r2SCAN+rVV10 predicts that one Y atom on free-standing monolayer 1H-MoSe2 with one Se vacancy in the upper face (at the transition state for passing through) has a height above the sheet's mid-plane of -0.89 Å, a Bader charge of Y of 1.63 e, a Hirshfeld moment of Y of 0.11 μB, a net spin moment of 1 μB, a shortest Y-Se distance of 2.51 Å and a shortest Y-Mo distance of 2.69 Å.
r2SCAN+rVV10 gives single Pd atom on suspended single-layer 1H-MoTe2 with one V_Te in the top face (where it lands from below) (remark: this method missed its lab check) a height above the sheet's mid-plane of -3.04 Å.
r2SCAN+rVV10 gives Ta single atom + 2 V_S (adjacent, both top layer) in free-standing 1H-MoS2 monolayer (at the transition state for passing through) a height above the sheet's mid-plane of 0.35 Å, a Bader charge of Ta of 1.17 e, a Hirshfeld moment of Ta of 0.21 μB, a net spin moment of 1 μB, a shortest Ta-S distance of 2.40 Å and a shortest Ta-Mo distance of 2.48 Å.
r2SCAN+rVV10 predicts that one Ti atom on substrate-free monolayer 1H-MoTe2 with an isolated O_Te point defect in the top Te sublayer (at its deepest site) has a height above the sheet's mid-plane of -0.05 Å, a Bader charge of Ti of 1.49 e, a Hirshfeld moment of Ti of 0.00 μB, a net spin moment of 0 μB, a shortest Ti-O distance of 1.89 Å and a shortest Ti-Mo distance of 2.55 Å.
r2SCAN+rVV10 predicts that Ag adatom on a free-standing h-BN monolayer with a 21.8° 5-7 grain boundary with B-B bonds (at the transition state for passing through) has a height above the sheet's mid-plane of -0.33 Å, a Bader charge of Ag of 0.02 e, a Hirshfeld moment of Ag of 0.17 μB, a net spin moment of 1 μB, a shortest Ag-N distance of 2.01 Å and a shortest Ag-B distance of 2.02 Å.
r2SCAN+rVV10 predicts that one Nb atom on free-standing monolayer 1H-MoS2 with two neighbouring S vacancies in the upper face (where it lands from below) (remark: this method missed its lab check) has a height above the sheet's mid-plane of -3.16 Å.
rev-vdW-DF2 predicts that single Pd atom on suspended single-layer 1H-TaS2 with one V_S in the top face (where it lands from below) (remark: the same calculation in r2SCAN+rVV10 missed its lab check) has a height above the sheet's mid-plane of -1.49 Å.
r2SCAN+rVV10 gives individual Ir atom on a free-standing 1H-WSe2 membrane with a single-atom W vacancy (where it lands from above) (remark: this method missed its lab check) a height above the sheet's mid-plane of 2.42 Å.
r2SCAN+rVV10 gives one Bi atom on substrate-free monolayer 1H-WSe2 with an isolated O_Se point defect in the top Se sublayer (where it lands from above) (remark: this method missed its lab check) a height above the sheet's mid-plane of 4.18 Å.
r2SCAN+rVV10 predicts that one Al atom on free-standing monolayer 1T-HfSe2 with one Se vacancy in the upper face (at the transition state for passing through) has a height above the sheet's mid-plane of -2.08 Å, a Bader charge of Al of 1.86 e, a shortest Al-Se distance of 2.32 Å, a shortest Al-Hf distance of 3.11 Å and a deformation energy of the sheet of 1.47 eV.
r2SCAN+rVV10 predicts that single K atom on freestanding GaS monolayer with one S vacancy in the top S layer (where it lands from above) (remark: this method missed its lab check) has a height above the sheet's mid-plane of 4.27 Å.
r2SCAN+rVV10 gives one Co atom on substrate-free monolayer 1H-WS2 with an isolated O_S point defect in the top S sublayer (where it lands from below) (remark: this method missed its lab check) a height above the sheet's mid-plane of -2.53 Å.
r2SCAN+rVV10 gives single Fe atom on suspended single-layer 1H-MoS2 with one V_S in the top face (at the transition state for passing through) a height above the sheet's mid-plane of -0.30 Å, a Bader charge of Fe of 0.47 e, a Hirshfeld moment of Fe of 1.70 μB, a net spin moment of 2 μB, a shortest Fe-Mo distance of 2.21 Å and a shortest Fe-S distance of 2.24 Å.
r2SCAN+rVV10 predicts that one K atom on free-standing monolayer 1T-ZrS2 with one S vacancy in the upper face (where it lands from below) (remark: this method missed its lab check) has a height above the sheet's mid-plane of -3.64 Å.
r2SCAN+rVV10 gives Pb adatom on a free-standing h-BN monolayer with a 21.8° 5-7 grain boundary with B-B bonds (where it lands from above) (remark: this method missed its lab check) a height above the sheet's mid-plane of 2.64 Å.
r2SCAN+rVV10 gives single Na atom on free-standing monolayer 1H-WSe2 with a V_WSe3 vacancy complex (one W and three neighbouring Se, cut from the upper face) (where it lands from below) (remark: this method missed its lab check) a height above the sheet's mid-plane of -2.74 Å.
r2SCAN+rVV10 gives Sc single atom + V_S(top) in free-standing 1T-ZrS2 monolayer (at the transition state for passing through) a height above the sheet's mid-plane of 0.71 Å, a Bader charge of Sc of 1.65 e, a Hirshfeld moment of Sc of 0.00 μB, a net spin moment of 1 μB, a shortest Sc-S distance of 2.43 Å and a shortest Sc-Zr distance of 2.92 Å.
r2SCAN+rVV10 predicts that individual Ca atom on a free-standing 1H-WSe2 membrane with a single-atom W vacancy (at the transition state for passing through) has a height above the sheet's mid-plane of 2.15 Å, a Bader charge of Ca of 1.45 e, a Hirshfeld moment of Ca of 0.01 μB, a net spin moment of 2 μB, a shortest Ca-Se distance of 2.58 Å and a deformation energy of the sheet of 1.77 eV.
r2SCAN+rVV10 gives single Ag atom on suspended single-layer 1H-WSe2 with one V_Se in the top face (where it lands from above) (remark: this method missed its lab check) a height above the sheet's mid-plane of 2.07 Å.
r2SCAN+rVV10 predicts that single Pb atom on suspended single-layer 1H-MoSe2 with one V_Se in the top face (at the transition state for passing through) has a height above the sheet's mid-plane of -1.64 Å, a Bader charge of Pb of 0.48 e, a Hirshfeld moment of Pb of 0.14 μB, a net spin moment of 2 μB, a shortest Pb-Se distance of 2.49 Å and a shortest Pb-Mo distance of 2.67 Å.
r2SCAN+rVV10 predicts that K single atom + 2 V_S (adjacent, both top layer) in free-standing 1H-WS2 monolayer (at the transition state for passing through) has a height above the sheet's mid-plane of 0.56 Å, a Bader charge of K of 0.64 e, a Hirshfeld moment of K of 0.06 μB, a net spin moment of 1 μB, a shortest K-W distance of 2.50 Å and a shortest K-S distance of 2.68 Å.
r2SCAN+rVV10 predicts that single Y atom on free-standing monolayer 1H-WS2 with a V_WS3 vacancy complex (one W and three neighbouring S, cut from the upper face) (where it lands from below) (remark: this method missed its lab check) has a height above the sheet's mid-plane of -1.47 Å.
r2SCAN+rVV10 predicts that K single atom + V_Se(top) in free-standing 1T-PtSe2 monolayer (where it lands from below) (remark: this method missed its lab check) has a height above the sheet's mid-plane of -3.62 Å.
r2SCAN+rVV10 gives Ga single atom + V_S(top) in free-standing 1T-HfS2 monolayer (where it lands from above) (remark: this method missed its lab check) a height above the sheet's mid-plane of 2.63 Å.